DFT results

1. atomic Br adsorbed on Sc/Si-terminated ScSi(010) (axes c < a < b): detailed balance with unit sticking on RPBE//rev-vdW-DF2 (remark: the same calculation in rev-vdW-DF2 missed its lab check on binding energies) lg(k_des/s⁻¹) at T = 200 °C -28.1, lg(k_des/s⁻¹) at T = 300 °C -20.8, lg(k_des/s⁻¹) at T = 400 °C -15.7
2. AlH(CH3)Cl adsorbed on Al/Ru-terminated RuAl(110): detailed balance with unit sticking on RPBE//rev-vdW-DF2 (remark: the same calculation in rev-vdW-DF2 missed its lab check on binding energies) lg(k_des/s⁻¹) at T = 200 °C -4.6, lg(k_des/s⁻¹) at T = 300 °C -0.9, lg(k_des/s⁻¹) at T = 400 °C 1.7
3. Al[CH3CH(CH2)CH3]2F adsorbate on the Al-terminated NiAl(100) slab: detailed balance with unit sticking on optB88-vdW//rev-vdW-DF2 (remark: the same calculation in rev-vdW-DF2 missed its lab check on binding energies; some starts fell apart, so it may be short-lived) lg(k_des/s⁻¹) at T = 200 °C -8.6, lg(k_des/s⁻¹) at T = 300 °C -3.9, lg(k_des/s⁻¹) at T = 400 °C -0.5
4. MoOBr3 on Si-terminated Mo5Si3(110): detailed balance with unit sticking on optB88-vdW//rev-vdW-DF2 (remark: the same calculation in rev-vdW-DF2 missed its lab check on binding energies) lg(k_des/s⁻¹) at T = 200 °C -17.1, lg(k_des/s⁻¹) at T = 300 °C -10.7, lg(k_des/s⁻¹) at T = 400 °C -6.2
5. HCN adsorbed on Pt(111): detailed balance with unit sticking on r2SCAN+rVV10//rev-vdW-DF2 (remark: the same calculation in rev-vdW-DF2 missed its lab check on binding energies) lg(k_des/s⁻¹) at T = 200 °C 2.6, lg(k_des/s⁻¹) at T = 300 °C 5.0, lg(k_des/s⁻¹) at T = 400 °C 6.7
6. Rh(100) with adsorbed CH3Cl: detailed balance with unit sticking on rev-vdW-DF2 (remark: this method missed its lab check on binding energies) lg(k_des/s⁻¹) at T = 200 °C 8.7, lg(k_des/s⁻¹) at T = 300 °C 9.7, lg(k_des/s⁻¹) at T = 400 °C 10.4
7. CO2 on η2-CuAl(001) with mixed Al/Cu termination (cell axes ordered b < c < a): detailed balance with unit sticking on r2SCAN+rVV10//rev-vdW-DF2 (remark: the same calculation in rev-vdW-DF2 missed its lab check on binding energies) lg(k_des/s⁻¹) at T = 200 °C -0.6, lg(k_des/s⁻¹) at T = 300 °C 2.4, lg(k_des/s⁻¹) at T = 400 °C 4.5
8. iPr-dad adsorbed on Ni/Si-terminated NiSi(010) (axes b < a < c), iPr-dad: 1,4-diisopropyl-1,4-diazabutadiene: detailed balance with unit sticking on RPBE//rev-vdW-DF2 (remark: the same calculation in rev-vdW-DF2 missed its lab check on binding energies; may include a sideways shift of the top layer, which this method favours) lg(k_des/s⁻¹) at T = 200 °C 7.2, lg(k_des/s⁻¹) at T = 300 °C 9.4, lg(k_des/s⁻¹) at T = 400 °C 10.9
9. SiH2F2* on Si-terminated HfSi(210) (cell axes b < c < a): detailed balance with unit sticking on rev-vdW-DF2 (remark: this method missed its lab check on binding energies; some starts fell apart, so it may be short-lived) lg(k_des/s⁻¹) at T = 200 °C 3.1, lg(k_des/s⁻¹) at T = 300 °C 5.5, lg(k_des/s⁻¹) at T = 400 °C 7.1
10. CH3N(CH3)CH2C(CH3)O adsorbed on Al-terminated Ni2Al3(10-11): detailed balance with unit sticking on rev-vdW-DF2 (remark: this method missed its lab check on binding energies) lg(k_des/s⁻¹) at T = 200 °C -12.5, lg(k_des/s⁻¹) at T = 300 °C -6.8, lg(k_des/s⁻¹) at T = 400 °C -2.8
11. TiF3 adsorbed on Si/Ti-terminated Ti5Si3(0001): detailed balance with unit sticking on r2SCAN+rVV10//rev-vdW-DF2 (remark: the same calculation in rev-vdW-DF2 missed its lab check on binding energies; run without spin, with rev-vdW-DF2's change with spin added; the program warned about an electronic state) lg(k_des/s⁻¹) at T = 200 °C -21.4, lg(k_des/s⁻¹) at T = 300 °C -14.5, lg(k_des/s⁻¹) at T = 400 °C -9.7
12. Al(N(CH3)2)2(Me-amd) adsorbed on Al-terminated θ-CuAl2(001), Me-amd: N,N'-dimethylacetamidinate: detailed balance with unit sticking on rev-vdW-DF2 (remark: this method missed its lab check on binding energies) lg(k_des/s⁻¹) at T = 300 °C 1.7
13. Al(N(CH3)2)F2 adsorbed on the Al-terminated (110) surface of D0₂₃ ZrAl3: detailed balance with unit sticking on RPBE//rev-vdW-DF2 (remark: the same calculation in rev-vdW-DF2 missed its lab check on binding energies) lg(k_des/s⁻¹) at T = 200 °C 1.2, lg(k_des/s⁻¹) at T = 300 °C 4.1, lg(k_des/s⁻¹) at T = 400 °C 6.2
14. SiH3Br/C54-TiSi2(131) (Si/Ti-terminated, axis convention a < b < c): detailed balance with unit sticking on optB88-vdW//rev-vdW-DF2 (remark: the same calculation in rev-vdW-DF2 missed its lab check on binding energies; some starts fell apart, so it may be short-lived) lg(k_des/s⁻¹) at T = 200 °C -0.4, lg(k_des/s⁻¹) at T = 300 °C 2.5, lg(k_des/s⁻¹) at T = 400 °C 4.5
15. NO adsorbed on the Hf/N-terminated HfN(100) surface: detailed balance with unit sticking on optB88-vdW//rev-vdW-DF2 (remark: the same calculation in rev-vdW-DF2 missed its lab check on binding energies) lg(k_des/s⁻¹) at T = 200 °C -15.9, lg(k_des/s⁻¹) at T = 300 °C -10.2, lg(k_des/s⁻¹) at T = 400 °C -6.2
16. AlH2(dmap) adsorbed on Ni(111), dmap: 1-dimethylamino-2-propoxide: detailed balance with unit sticking on r2SCAN+rVV10//rev-vdW-DF2 (remark: the same calculation in rev-vdW-DF2 missed its lab check on binding energies; some starts fell apart, so it may be short-lived) lg(k_des/s⁻¹) at T = 200 °C -11.0, lg(k_des/s⁻¹) at T = 300 °C -6.0, lg(k_des/s⁻¹) at T = 400 °C -2.5